{"compound": "Nd2Co(SO4)2(TeO3)2", "space_group": "P-1, triclinic", "system": "temp. 300 K", "method": "r2SCAN+U", "% of heat-carrying phonon scattering from 4ph processes": 9, "off-diagonal contribution to lattice thermal conductivity in percent": 12}
{"compound": "MnFe2", "space_group": "Immm, orthorhombic", "method": "r2SCAN + spin-orbit coupling", "MAE per unit volume [MJ/m³]": 0.69, "E_MCA [meV per magnetic atom]": 0.054}
{"compound": "Hf3FeC", "space_group": "Cmcm, orthorhombic", "method": "r2SCAN + spin-orbit coupling", "MAE per unit volume [MJ/m³]": 0.56, "E_MCA [meV per magnetic atom]": 0.29}
{"compound": "GeVO4", "space_group": "I-4, tetragonal", "system": "temp. 600 K", "method": "r2SCAN+U", "median speed of heat-carrying phonons [km/s]": 2.7}
{"compound": "NaBa3Ir2O9", "space_group": "P63/mmc", "method": "r2SCAN", "electric field gradient V_zz at Ir [×10²¹ V/m²]": -14.8, "η_Q(Ir)": 0.00}
{"compound": "SrMgAu", "space_group": "Pnma, orthorhombic", "method": "r2SCAN", "electric field gradient V_zz at Au [×10²¹ V/m²]": 17.6, "η_Q(Au)": 0.89, "Au quadrupolar coupling constant C_Q (absolute value) [MHz]": 233, "Au NQR frequency ν_NQR (highest line) [MHz]": 131}
{"compound": "Ag2ZnIn2S5", "space_group": "Cm, monoclinic", "method": "HSE06 + spin-orbit coupling", "intrinsic carrier concentration n_i at T = 600 K [per cm³]": 1.6e+14}
{"compound": "ZnBeTe2", "space_group": "Pmn21", "method": "r2SCAN + spin-orbit coupling", "undoped electrical conductivity over relaxation time at 900 K [×10¹⁸ per Ω m s]": 2.3e-05}
{"compound": "PaSe4Br6", "space_group": "P-1", "method": "HSE06", "theoretical energy gap [eV]": 1.17}
{"compound": "CoNiCuAl", "space_group": "F-43m, cubic", "method": "r2SCAN + spin-orbit coupling", "MAE per unit volume [MJ/m³]": 0.057, "E_MCA [meV per magnetic atom]": 0.016}
{"compound": "Ca2IrC2", "space_group": "P-3m1, trigonal", "method": "r2SCAN", "Ir quadrupolar coupling constant C_Q (absolute value) [MHz]": 1321, "Ir NQR frequency ν_NQR (highest line) [MHz]": 660, "electric field gradient V_zz at C [×10²¹ V/m²]": -4.19}
{"compound": "AsP3", "space_group": "Pm, monoclinic", "method": "r2SCAN+rVV10", "root-mean-square displacement of As along one axis at 0 K [angstrom]": 0.042, "root-mean-square displacement of P along one axis at 0 K [angstrom]": 0.052}
{"compound": "lithium zinc bromide (Li2ZnBr4)", "space_group": "Pnma, orthorhombic", "system": "neutral zinc-site vacancy (VZn), Zn-rich chemical potentials", "method": "r2SCAN", "unrelaxed formation energy E_f [eV]": 5.33}
{"compound": "V4WMn3", "space_group": "P4/mmm", "method": "r2SCAN + spin-orbit coupling", "E_MCA [meV per magnetic atom]": -0.16}
{"compound": "BaAu2SnSeS3", "space_group": "P1, triclinic", "method": "r2SCAN+rVV10", "root-mean-square displacement of barium atoms along a at 298 K [angstrom]": 0.153, "rms displacement of Ba along the b axis at 298 K [angstrom]": 0.146, "r.m.s. amplitude of thermal vibration of Ba along the c-axis at T = 298 K [angstrom]": 0.156, "root-mean-square displacement of gold atoms along a at 298 K [angstrom]": 0.137, "rms displacement of Au along the b axis at 298 K [angstrom]": 0.138, "r.m.s. amplitude of thermal vibration of Au along the c-axis at T = 298 K [angstrom]": 0.138}
{"compound": "K2Hg2NiBr8", "space_group": "C2/m", "method": "r2SCAN+U+rVV10", "mean Bader effective charge Q_B of K [e]": 0.86, "mean Bader effective charge Q_B of Hg [e]": 0.72, "mean Bader effective charge Q_B of Ni [e]": 1.01, "mean Bader effective charge Q_B of Br [e]": -0.52}
{"compound": "Ca4MgPt", "space_group": "F-43m, cubic", "method": "r2SCAN", "electric field gradient V_zz at Pt [×10²¹ V/m²]": 13.4, "η_Q(Pt)": 0.00}
{"compound": "Zr2VNi9", "space_group": "P4/mmm, tetragonal", "method": "r2SCAN + spin-orbit coupling", "MAE per unit volume [MJ/m³]": -0.060, "E_MCA [meV per magnetic atom]": -0.055}
{"compound": "Hf4IrPd3", "space_group": "Pm, monoclinic", "system": "Ir-193 Moessbauer spectrometry", "method": "r2SCAN", "Mössbauer quadrupole splitting of iridium [mm/s]": 4.01, "electric field gradient V_zz at Ir [×10²¹ V/m²]": 26.0, "η_Q(Ir)": 0.12}
{"compound": "Li2PdPtH6", "space_group": "R-3, rhombohedral", "method": "r2SCAN", "electric field gradient V_zz at Pt [×10²¹ V/m²]": 0.10, "η_Q(Pt)": 0.00}
{"compound": "SbTe3O8", "space_group": "Ia-3, cubic", "method": "r2SCAN", "formation energy per atom [eV per atom]": -1.09}
{"compound": "La2Co4GaAl", "space_group": "P-3m1", "method": "r2SCAN + spin-orbit coupling", "MAE per unit volume [MJ/m³]": -1.38, "E_MCA [meV per magnetic atom]": -0.34}
{"compound": "germanium-oxygen glass (33.3 at.% Ge and 66.7 at.% O)", "system": "cadmium substitutional on germanium (CdGe)", "method": "HSE06", "remark": "this method missed its lab check; a learned potential made the glass", "σ[ε_vert(-1→0) − E_VBM] over sites [eV]": 0.23}
{"compound": "K2Zn(H2P2O7)2·2H2O", "space_group": "P-1", "system": "interstitial H", "method": "r2SCAN with HSE06 band edges", "transition level (+1/-1) above E_v [eV]": 4.07, "transition level (+1/-1) below E_c [eV]": 3.07}
{"compound": "TeS", "space_group": "P212121, orthorhombic", "method": "r2SCAN+rVV10", "root-mean-square displacement of Te along one axis at 0 K [angstrom]": 0.049, "root-mean-square displacement of S along one axis at 0 K [angstrom]": 0.066}
{"compound": "Na2Sc2UTe6", "space_group": "C2/m, monoclinic", "method": "r2SCAN+rVV10", "theoretical minimum vertical gap between the valence and conduction bands [eV]": 0.71}
{"compound": "gallium antimonide (110) [F-43m] with a silica (100) [I-42d] overlayer", "method": "r2SCAN+rVV10", "work per unit area to separate the interface into two free surfaces [J/m^2]": 0.51, "interface dipole (ID) [eV]": 0.73}
{"compound": "SrIrPdSi2", "space_group": "I-4m2, tetragonal", "method": "r2SCAN", "Ir quadrupolar coupling constant C_Q (absolute value) [MHz]": 231, "Ir NQR frequency ν_NQR (highest line) [MHz]": 115}
{"compound": "Cr2RhPt9", "space_group": "P4/mmm, tetragonal", "method": "r2SCAN + spin-orbit coupling", "MAE per unit volume [MJ/m³]": -1.48, "E_MCA [meV per magnetic atom]": -0.83}
{"compound": "half-Heusler VCoSn", "method": "HSE06 + spin-orbit coupling", "undoped Seebeck coefficient at 600 K [uV/K]": -42, "undoped Seebeck coefficient at 900 K [uV/K]": -43}
{"compound": "MoCr", "space_group": "Pm-3m", "method": "r2SCAN", "Curie temperature [K]": 502, "mean-field estimate of the ordering temperature [K]": 539, "Curie–Weiss temperature [K]": 539, "magnon energy bandwidth [meV]": 475}
{"compound": "Na2CdIrCl8", "space_group": "P2/m, monoclinic", "system": "Ir-193 Moessbauer spectrometry", "method": "r2SCAN+rVV10", "Mössbauer quadrupole splitting of iridium [mm/s]": -4.95, "electric field gradient V_zz at Ir [×10²¹ V/m²]": -31.6, "η_Q(Ir)": 0.29}